{"formula": "HF (hydrogen fluoride)", "sg": "Cmcm", "xc": "r2SCAN+rVV10", "calculated Eg (direct) [eV]": 8.15}
{"formula": "CrGeO4", "sg": "Pmn21", "xc": "r2SCAN+U", "theoretical density [g/cm³]": 5.55, "ΔE vs. competing phases [meV/atom]": 8, "D(EF) [per eV per atom]": 0.06}
{"formula": "Bi2SnYb3Li4", "sg": "I4mm", "xc": "r2SCAN+rVV10", "total magnetic moment per atom [Bohr magnetons per atom]": 0.00}
{"formula": "Mg4K3Se4Br3", "sg": "Cmc21", "xc": "r2SCANh", "calculated band gap Eg [eV]": 3.93}
{"formula": "Fe3Na2O4N", "sg": "P21", "xc": "r2SCAN", "E_f [eV per atom]": -1.38}
{"formula": "CeCrOsO6", "sg": "P312", "xc": "r2SCAN+U", "calculated band gap Eg [eV]": 0.76}
{"formula": "AlFe4Sc3Ge", "sg": "I212121", "xc": "r2SCAN", "total magnetic moment per atom [Bohr magnetons per atom]": 0.77}
{"formula": "PdCs2I6", "sg": "Fm-3m", "xc": "PBE", "theoretical density [g/cm³]": 4.69, "ΔE vs. competing phases [meV/atom]": 10, "cohesive energy Ec [eV per atom]": 2.25}